First-principles data

formula & space group & functional & atomic volume [A^3/atom] \\
\hline
Ca2SCl2 & R-3m & r2SCAN+rVV10 & 25.6 \\